Computed values

Within r2SCANh, Cd1 N3 O6 Tl1 (R3) is found to have a theoretical largest energy gap near the Fermi level of 3.463 eV and a theoretical E_LUMO − E_HOMO of 3.463 eV. Within DFT (PBEsol), the (110) surface of Pd3Te2 (Cmcm) (11.1 Å film) (remark: doubtful) is found to have a mean density of states in a window of roughly ±0.2 eV centred on EF of 0.492 states/eV per atom. Within RS-DDH, a vanadium dopant on a hafnium site in Hf3 La2 O9 (I23) (1 in 6) is found to have a theoretical E_LUMO − E_HOMO of 3.602 eV, a net magnetic moment of the simulation cell (spin only) of 1 μB and a maximum spin magnetic moment on a single atom of 0.961 μB. C2 Hf3 N3 Ti2 (Imm2) was studied in r2SCAN meta-GGA, where its cell parameter a equals 3.159 Å, its b equals 4.485 Å and its c equals 15.74 Å. Within MS-B86bl, Au3 Ba1 Ge1 (C2/m) is found to have a mean density of states in a window of roughly ±0.4 eV centred on EF of 0.373 states/eV per atom. The (010) surface of InAl3As3Sb (Cm) (8.3 Å film) was studied in HISS (remark: doubtful: it includes the strain energy of another functional's geometry), where its specific surface energy equals 0.7 J/m2. Within DFT (PBEsol), an aluminum dopant on a germanium site in Heusler FeCo₂Ge (1 in 8) is found to have a substitution energy of -0.8 eV. Pb7 S6 Te1 (R3̄m) was studied in HSE06 hybrid DFT, where its formation enthalpy equals -0.5 eV/atom. Within r2SCAN meta-GGA, SrInGeH (P3m1) is found to have a cell parameter a of 4.434 Å and a c of 5.152 Å. Within r2SCAN meta-GGA, B substituting for N (next to 3 Ti and 3 Zr) in ZrTiV2N4 (R-3m) (4.17% B) (remark: doubtful: the cells may differ in a second way, such as a distortion that only some of them made, so their differences needn't come from the stated change) is found to have a mean density of states in a window of roughly ±0.4 eV centred on EF of 0.541 states/eV per atom. Fe2 O6 Sr1 (P3̄1m) was studied in PET-OMat-S (machine-learned potential), where its polycrystalline shear modulus in the Voigt-Reuss-Hill approximation equals 46.98 GPa, its VRH Young's modulus equals 120.8 GPa, its C11 equals 184.2 GPa, its C12 equals 75.29 GPa, its C13 equals 52.86 GPa and its C33 equals 132.3 GPa. A (112̄0) slab of Hf1 N2 Ti1 (R3̄m) (4.6 Å film) was studied in optB88-vdW (remark: doubtful: it includes the strain energy of another functional's geometry), where its specific surface energy equals 3.1 J/m2. The (110) surface of TaMnCo2 (Fm-3m) (4.2 Å film) was studied in vdW-DF-C09 (remark: doubtful: the result may owe much to the strain of another method's geometry), where its work function φ equals 4.3 eV. A (110) slab of C2 Hf2 N3 Zr3 (I4/mmm) (6.9 Å film) was studied in DFT (PBEsol), where its specific surface energy equals 1.7 J/m2. An arsenic dopant on an oxygen site (site 1 of 3) in brownmillerite-type Ca₂Al₂O₅ (10% As) was studied in r2SCAN meta-GGA, where its net magnetic moment of the simulation cell (spin only) equals 1 μB and its maximum spin magnetic moment on a single atom equals 0.495 μB. The neutral antimony vacancy (next to 1 B) in B1 In4 Sb5 (Cm) (30-atom cell, from the pure elements) was studied in SevenNet-0 (machine-learned potential), where its energy of formation equals 1.1 eV. A strontium dopant on a lanthanum site in I2 La2 Sn1 (R3̄m) (1 in 14) was studied in optPBE-vdW (remark: doubtful: it includes the strain energy of another functional's geometry), where its substitution energy equals 0.4 eV. The neutral oxygen vacancy (site 3 of 8) in Al1 Nb2 O8 Sc1 (Cm) (36-atom cell) was studied in optB88-vdW, where its theoretical largest energy gap near the Fermi level equals 2.903 eV and its theoretical E_LUMO − E_HOMO equals 0.117 eV. Within r2SCAN meta-GGA, the neutral calcium vacancy in Ca1 O6 Pt1 Ra2 (Fm3̄m) (40-atom cell) is found to have a mean density of states in a window of roughly ±0.4 eV centred on EF of 0.688 states/eV per atom. A (010) slab of Co1 Ge1 Sc2 Si1 (C2/m) (3.9 Å film) was studied in DFT-LDA (remark: doubtful: it includes the strain energy of another functional's geometry), where its specific surface energy equals 2.1 J/m2. Within DFT (PBEsol), the (010) surface of MgCdZnTe3 (Cm) (8.9 Å film) is found to have an electron affinity χ of 3.5 eV. An atomically thin sheet of Pt1 S1 Se1 (R3̄m) (1 layer) was studied in r2SCAN+rVV10, where its theoretical bandgap energy equals 1.8 eV. Within r2SCAN meta-GGA, the neutral arsenic vacancy in rock-salt SnAs (Fm3̄m) (32-atom cell, Sn-rich) (remark: doubtful) is found to have an energy of formation of 1.1 eV. Ca1 Cu2 Si1 (P6₃/mmc) was studied in PET-OMAD-S (machine-learned potential), where its formation enthalpy equals -0.3 eV/atom. Ir1 Mg2 Si2 (P4/mbm) was studied in r2SCAN meta-GGA, where its mean density of states in a window of roughly ±0.4 eV centred on EF equals 0.164 states/eV per atom. Bi1 Ga1 O3 (R3̄) was studied in DFT (PBEsol) (remark: doubtful: it relaxed to a cell whose proportions differ from the given one's by over 8%), where its formation enthalpy equals -1.5 eV/atom. An arsenic dopant on a cobalt site (6-fold site) in Co7 Ge6 Hf4 (Im3̄m) (1 in 14) was studied in PET-OMat-S (machine-learned potential), where its substitution energy equals 3.1 eV. Within DFT (PBEsol), As4 In2 Sr3 (C2/m) is found to have a formation enthalpy of -0.8 eV/atom. Ir substituting for Pd in Zr2Pd2InSb (I-42d) (1 in 8) was studied in r2SCAN+rVV10 (remark: doubtful: it includes the strain energy of another functional's geometry), where its substitution energy equals -0.1 eV. Within r2SCAN meta-GGA, the (110) surface of Mn2FeGa (F-43m) (4.0 Å film) is found to have a work function φ of 4.4 eV. Within DFT (PBEsol), a slab model of the (001) surface of Hf2 Zn3 (about 8 Å thick, with In for the outermost Zn) is found to have a mean density of states in a window of roughly ±0.2 eV centred on EF of 0.685 states/eV per atom. Within WC, a (001) slab of Ru1 V3 (Cmcm) (8.4 Å film) (remark: doubtful: it includes the strain energy of another functional's geometry) is found to have a specific surface energy of 3.2 J/m2.